First-principles data

formula & case & theory & remark & result \\
\hline
α-cristobalite SiO2(101) surface with 4.9 single silanol groups/nm² & reaction O-SiMe2Cl* + NH3 → O-SiMe2(NH2)* + HCl (co-reactant's ligand exchange; following O-H* + SiMe2Cl2 → O-SiMe2Cl* + HCl; the grafted Si is bonded to one O of the surface), 1.63 nm² surface cell & HSE06-D3(BJ)//r2SCAN+rVV10 with a ωB97M-V cluster correction & not checked against measurements & adsorption energy before reaction (negative if bound) -0.68 eV; reaction energy (from the separated reactants to the separated products) 0.39 eV; reaction energy (from the separated reactants to the adsorbed products, before desorption) -0.05 eV; desorption energy of the gaseous product 0.44 eV \\
Si(111), with one Cl on each top Si atom & etch step Br2(g) → 2 Br (near the surface, with no covalent bond to it), with none of the surface's bonds parted (the first reaction of Br2 near the Si-Si back bond of (*Si)3SiCl), 1.15 nm² cell & HSE06-D3(BJ)//r2SCAN+rVV10 & not checked against measurements & adsorption energy before reaction (negative if bound) -0.25 eV \\